Simulation summary

| Crystal | System | Theory | Remark | O-Si distance in the transition state (breaking bond) [Å] | Magnitude of the transition state's imaginary frequency (rigid slab) [cm-1] | Net Bader charge on the adsorbate in the transition state [e] | Zero-point correction to the forward barrier [eV] |
|---|---|---|---|---|---|---|---|
| the reaction SiH2OC(CH3)(CHC(CH3)(O))* → acac* + SiH2* on Ir(100) | acac: acetylacetonate | rev-vdW-DF2 | the saddle is mainly another motion than the bond's breaking; further bonds break past the saddle | 1.82 | 278 | -0.02 | -0.08 |
| SiIOCH(CH3)2* fragmentation step giving CH3CH(CH3)O* + SiI* on a Ti5Si3(0001) slab with an Si/Ti mixed termination | - | rev-vdW-DF2 | the program warned about an electronic state; the barrier may be too low, as DFT didn't follow the whole path | 2.55 | 110 | -1.05 | -0.02 |